At the HSE06 level, the (100) facet of tetragonal NiAlNO (space group #129) (5.3 Å film) (remark: doubtful: it includes the strain energy of another functional's geometry) shows a surface energy σ of 0.48 J/m2.
According to HISS, the (11-20) facet of rhombohedral InGa3P3As (space group #160) (7.9 Å film) (remark: doubtful: it includes the strain energy of another functional's geometry) has a surface energy σ of 0.73 J/m2.
At the rev-vdW-DF2 level, the (100) facet of monoclinic Ag2Ga2SSe3 (space group #5) (16.3 Å film) (remark: doubtful: it includes the strain energy of another functional's geometry) shows a surface energy σ of 0.73 J/m2.
According to r2SCAN+SOC, the (100) surface of BaAlSiF (space group P4/nmm) (12.6 Å film) (remark: doubtful: it includes the strain energy of another functional's geometry) has a surface energy σ of 0.74 J/m2.
At the optB88-vdW level, the (11-20) facet of hexagonal GaAl5 (space group #187) (5.7 Å film) (remark: doubtful: it includes the strain energy of another functional's geometry) shows a surface energy σ of 0.85 J/m2.
According to PBEsol, the (100) facet of orthorhombic Cd4HgSSe4 (space group #44) (6.4 Å film) has a surface energy σ of 0.35 J/m2.
According to PET-OMat-S (machine-learned potential), the (100) facet of orthorhombic SrFe2NAs (space group #63) (7.7 Å film) has a surface energy σ of 1.14 J/m2.
According to r2SCAN, the (11-20) surface of BaPdSbO6 (space group P312) (5.3 Å film) has a surface energy σ of 1.05 J/m2.
According to PBEsol, the (11-20) facet of rhombohedral CuCrS2 (space group #160) (6.9 Å film) has a surface energy σ of 0.75 J/m2.
At the MACE-MPA-0 (machine-learned potential) level, the (100) surface of NiSn2 (space group Pnma) (10.1 Å film) shows a surface energy σ of 0.72 J/m2.
At the HSE12s level, the (11-20) facet of hexagonal YAgAl (space group #187) (6.9 Å film) (remark: doubtful: it includes the strain energy of another functional's geometry) shows a surface energy σ of 1.29 J/m2.
According to PBEsol, the (10-10) facet of trigonal Pb6Se5Te (space group #164) (7.5 Å film) has a surface energy σ of 0.43 J/m2.
At the PBEsol level, the (100) surface of YMnSiN (space group P4/nmm) (3.6 Å film) shows a surface energy σ of 1.83 J/m2.
According to r2SCAN+D4, the (010) surface of LuBiO4 (space group C2/c) (16.4 Å film) has a surface energy σ of 1.59 J/m2.
At the MACE-MPA-0 (machine-learned potential) level, the (110) surface of MnFePtNi3 (space group P4mm) (7.4 Å film) shows a surface energy σ of 2.10 J/m2.
According to r2SCAN, the (10-10) facet of hexagonal YAuO2 (space group #194) (9.2 Å film) has a surface energy σ of 0.82 J/m2.
At the PET-OMAD-S (machine-learned potential) level, the (110) surface of Sc4TiIr5 (space group P4/mmm) (8.7 Å film) shows a surface energy σ of 2.00 J/m2.
At the r2SCAN level, the (11-20) surface of Y2GaTe (space group R-3m) (10.1 Å film) shows a surface energy σ of 1.08 J/m2.
According to WC, the (010) facet of orthorhombic RhPd5 (space group #65) (17.4 Å film) (remark: doubtful: it includes the strain energy of another functional's geometry) has a surface energy σ of 1.84 J/m2.
According to r2SCAN, the (010) facet of orthorhombic Cs2PdS2 (space group #71) (7.4 Å film) has a surface energy σ of 0.45 J/m2.
According to PET-OMat-S (machine-learned potential), the (010) facet of orthorhombic Mg2Y3Au3Zn (space group #38) (13.0 Å film) has a surface energy σ of 1.09 J/m2.
According to r2SCAN, the (101) facet of tetragonal Pb2SSe (space group #129) (12.3 Å film) has a surface energy σ of 0.35 J/m2.
At the r2SCAN+rVV10 level, the (101) facet of tetragonal NiCu4 (space group #139) (5.0 Å film) (remark: doubtful: it includes the strain energy of another functional's geometry) shows a surface energy σ of 2.33 J/m2.
According to HSE06, the (100) facet of tetragonal NiNbGe2 (space group #129) (11.0 Å film) (remark: doubtful: it includes the strain energy of another functional's geometry) has a surface energy σ of 2.08 J/m2.
According to HSE12s, the (010) surface of Sr3Ir2Ga4 (space group C2/m) (6.7 Å film) (remark: doubtful: it includes the strain energy of another functional's geometry) has a surface energy σ of 0.89 J/m2.
According to HSE06, the (010) facet of monoclinic Cd5SSeTe3 (space group #8) (4.4 Å film) has a surface energy σ of 0.20 J/m2.
According to EAM (force field), the (010) facet of monoclinic Fe5Ni (space group #12) (10.9 Å film) (remark: not the ground state) has a surface energy σ of 1.71 J/m2.
At the rMS-RPBEl level, the (101) surface of Hf2PdH2 (space group I4/mmm) (6.1 Å film) (remark: doubtful: it includes the strain energy of another functional's geometry) shows a surface energy σ of 1.88 J/m2.
According to HSE12s, the (10-11) facet of rhombohedral Mo3N2 (space group #166) (9.8 Å film) (remark: doubtful: it includes the strain energy of another functional's geometry) has a surface energy σ of 2.86 J/m2.
According to PBEsol, the (11-20) facet of rhombohedral Sb3Te2 (space group #166) (10.5 Å film) has a surface energy σ of 0.46 J/m2.
At the vdW-DF2 level, the (010) surface of KO3I (space group P21/m) (6.4 Å film) (remark: doubtful: it includes the strain energy of another functional's geometry) shows a surface energy σ of 0.34 J/m2.
According to MACE-MPA-0 (machine-learned potential), the (001) facet of orthorhombic HfCrAl4 (space group #51) (6.6 Å film) has a surface energy σ of 1.25 J/m2.